Simulation summary

Compound; Symmetry; Case; Theory; Isotropic ¹¹B hyperfine coupling a [MHz]; Axial ¹¹B hyperfine coupling b (A∥ = a + 2b) [MHz]; Quadrupole coupling eQVzz/h of ¹¹B [MHz]; Net spin on the atom (in its Voronoi cell) [electrons]
h-BN; P63/mmc; B on N's site next to B on N's site, at the measured lattice, charge +1, spin 1/2, about Cs symmetry, nucleus: B with 2 N at 1.44 to 1.45 Å and 1 B at 1.79 Å, 1.79 Å from the atom with the most spin, mean of 2 alike; DD-PBE0 on HSE06 geometries; -8.78; 0.61; 3.57; 0.006